Sr<sub>2</sub>Ag<sub>3</sub>Ga<sub>2</sub> (Cmcm) | DFT (r2SCAN) | silver 4d occupation number per atom 9.8 | centroid of the occupied Ag 4d PDOS (E<sub>F</sub> = 0) -5.20 eV | gallium 4s occupation number per atom 1.4 | centroid of the occupied Ga 4s PDOS (E<sub>F</sub> = 0) -6.11 eV | gallium 4p occupation number per atom 2.6 | centroid of the occupied Ga 4p PDOS (E<sub>F</sub> = 0) -2.45 eV
Y<sub>4</sub>Rh<sub>5</sub>In (P4/mmm) | DFT (r2SCAN) | indium 5p occupation number per atom 2.0 | centroid of the occupied In 5p PDOS (E<sub>F</sub> = 0) -3.50 eV
Li<sub>2</sub>LaAlO<sub>4</sub> (I-42m) | DFT (r2SCAN) | lanthanum 5d occupation number per atom 1.2 | La 5d-band center vs. VBM (occupied states) -2.10 eV | lanthanum 4f occupation number per atom 0.2 | La 4f-band center vs. VBM (occupied states) -1.32 eV | aluminum 3p occupation number per atom 0.7 | Al 3p-band center vs. VBM (occupied states) -2.57 eV
Ag<sub>3</sub>TcBr<sub>2</sub>F<sub>6</sub> (C2/m) | DFT (r2SCAN) | silver 4d occupation number per atom 9.8 | centroid of the occupied Ag 4d PDOS (E<sub>F</sub> = 0) -2.18 eV | technetium 4d occupation number per atom 4.4 | centroid of the occupied Tc 4d PDOS (E<sub>F</sub> = 0) -4.04 eV | bromine 4p occupation number per atom 5.4 | centroid of the occupied Br 4p PDOS (E<sub>F</sub> = 0) -2.54 eV
La3ScIn12 (P4/mmm) | DFT (r2SCAN) | lanthanum 5d occupation number per atom 2.5 | centroid of the occupied La 5d PDOS (E<sub>F</sub> = 0) -2.09 eV | lanthanum 4f occupation number per atom 0.1 | centroid of the occupied La 4f PDOS (E<sub>F</sub> = 0) -1.13 eV | scandium 3d occupation number per atom 1.9 | centroid of the occupied Sc 3d PDOS (E<sub>F</sub> = 0) -1.55 eV
Hg<sub>4</sub>As<sub>2</sub>O<sub>7</sub> (Pnma) | DFT (r2SCAN) | mercury 5d occupation number per atom 9.9 | Hg 5d-band center vs. VBM (occupied states) -5.45 eV | arsenic 4s occupation number per atom 0.5 | As 4s-band center vs. VBM (occupied states) -9.32 eV | arsenic 4p occupation number per atom 1.2 | As 4p-band center vs. VBM (occupied states) -5.38 eV
TiCuAgZn (F-43m) | DFT (r2SCAN) | zinc 3d occupation number per atom 10 | centroid of the occupied Zn 3d PDOS (E<sub>F</sub> = 0) -7.37 eV
orthorhombic AgInSe<sub>2</sub> | r2SCAN+rVV10 | silver 4d occupation number per atom 9.8 | Ag 4d-band center vs. VBM (occupied states) -3.16 eV | indium 5s occupation number per atom 1.0 | In 5s-band center vs. VBM (occupied states) -6.32 eV | indium 5p occupation number per atom 1.6 | selenium 4p occupation number per atom 4.7
Zr<sub>2</sub>CrCo<sub>3</sub> (R-3m) | DFT (r2SCAN) | zirconium 4d occupation number per atom 3.2 | centroid of the occupied Zr 4d PDOS (E<sub>F</sub> = 0) -2.27 eV | chromium 3d occupation number per atom 5.2 | centroid of the occupied Cr 3d PDOS (E<sub>F</sub> = 0) -1.70 eV | cobalt 3d occupation number per atom 7.8 | centroid of the occupied Co 3d PDOS (E<sub>F</sub> = 0) -2.33 eV
RbNiNpS<sub>4</sub> (P2<sub>1</sub>/m) | DFT (r2SCAN) | rubidium 4p occupation number per atom 6.0 | Rb 4p-band center vs. VBM (occupied states) -10.57 eV | nickel 3d occupation number per atom 8.5 | Ni 3d-band center vs. VBM (occupied states) -2.45 eV | neptunium 6d occupation number per atom 2.4 | neptunium 5f occupation number per atom 3.9
Li<sub>3</sub>TlZn<sub>4</sub>F<sub>12</sub> (Im-3) | DFT (r2SCAN) | thallium 6s occupation number per atom 1.9 | Tl 6s-band center vs. VBM (occupied states) -1.85 eV | thallium 6p occupation number per atom 0.5 | Tl 6p-band center vs. VBM (occupied states) -4.04 eV | zinc 3d occupation number per atom 10 | Zn 3d-band center vs. VBM (occupied states) -4.04 eV
Ta4Mo2Ga3C3 (C2/c) | DFT (r2SCAN) | gallium 4p occupation number per atom 2.2 | centroid of the occupied Ga 4p PDOS (E<sub>F</sub> = 0) -3.57 eV | carbon 2p occupation number per atom 3.2 | centroid of the occupied C 2p PDOS (E<sub>F</sub> = 0) -5.49 eV
Tl<sub>6</sub>ICl<sub>5</sub> (C2/m) | r2SCAN+rVV10 | thallium 6s occupation number per atom 1.9 | Tl 6s-band center vs. VBM (occupied states) -3.81 eV | thallium 6p occupation number per atom 0.8 | iodine 5p occupation number per atom 5.2 | I 5p-band center vs. VBM (occupied states) -1.55 eV | chlorine 3p occupation number per atom 5.4
AuRhF<sub>6</sub> (R-3) | DFT (r2SCAN) | gold 5d occupation number per atom 8.9 | Au 5d-band center vs. VBM (occupied states) -3.30 eV | rhodium 4d occupation number per atom 6.9 | Rh 4d-band center vs. VBM (occupied states) -2.46 eV | fluorine 2p occupation number per atom 5.5 | F 2p-band center vs. VBM (occupied states) -4.31 eV
LaZr<sub>2</sub>Pt<sub>2</sub> (I4/mmm) | DFT (r2SCAN) | platinum 5d occupation number per atom 8.8 | centroid of the occupied Pt 5d PDOS (E<sub>F</sub> = 0) -4.29 eV
La6CoIn (C2/m) | DFT (r2SCAN) | lanthanum 5d occupation number per atom 2.3 | centroid of the occupied La 5d PDOS (E<sub>F</sub> = 0) -1.19 eV | lanthanum 4f occupation number per atom 0.1 | centroid of the occupied La 4f PDOS (E<sub>F</sub> = 0) -1.06 eV | cobalt 3d occupation number per atom 7.9 | centroid of the occupied Co 3d PDOS (E<sub>F</sub> = 0) -2.16 eV